Calculated properties

At the derived from first-order quasi-harmonic phonons in HSE06 (with r²SCAN's k-mesh correction) level, MgZnS2 (#33) shows an absolute difference between the HSE06 mean linear thermal expansion coefficient at 300 K and 17 × 10⁻⁶/K of 10.48 10⁻⁶/K.